Simulation summary

crystal & space group & case & method & remark & maximum zone-center phonon frequency (no LO-TO splitting) [cm^-1] \\
\hline
Hg3Mg2Se3SnTe3 & Cm & - & DFT (PBEsol) & without LO-TO splitting & 273 \\
Al5AsSb4 & R3m & +3% uniaxial strain along [1-100] & hybrid DFT (HSE06) & without LO-TO splitting & 360 \\
CH5NO2 & Pc & pressurized to 1 GPa & HSE06+D3(BJ) & without LO-TO splitting & 3290 \\
L12 Fe3Pt & Pm-3m & ε_biax = -3% in the (111) plane & DFT (PBEsol) & without LO-TO splitting & 316 \\
Ag3Tl2BiO6 & C2/m & - & DFT (PBEsol) & without LO-TO splitting & 530 \\
Au2In2Sb & P-3m1 & uniaxial strain ∥ [11-20]: -4.5% & PET-OMAD-S (machine-learned potential) & without LO-TO splitting & 145 \\
GeInSbSe & P3m1 & using the GeGaSbSe cell parameters & rVV10 & without LO-TO splitting & 252 \\
CF2N2Sr2 & P-3m1 & uniaxial strain ∥ [1-100]: +0.5% & DFT (r2SCAN) & without LO-TO splitting & 2119 \\
MoNbSe3Te & P3m1 & ε_biax = -1% in the (0001) plane & r²SCAN+D3(BJ) & without LO-TO splitting & 314 \\
Al2Fe3Ge & P4/mmm & - & PET-OMat-S (machine-learned potential) & without LO-TO splitting & 334 \\
NbZr & Pm-3m & - & DFT (PBEsol) & without LO-TO splitting & 185 \\
Na4Ta3NbO12 & Im-3m & - & SevenNet-0 (machine-learned potential) & without LO-TO splitting & 907 \\
AuCaSb & P63mc & - & DFT (PBEsol) & without LO-TO splitting & 218 \\
MgSeTeZn & Cc & - & DFT (r2SCAN) & without LO-TO splitting & 288 \\
BeSe2Zn & R-3m & - & DFT (r2SCAN) & without LO-TO splitting & 357 \\
Ir2TaV & I-4m2 & - & DFT (PBEsol) & without LO-TO splitting & 272 \\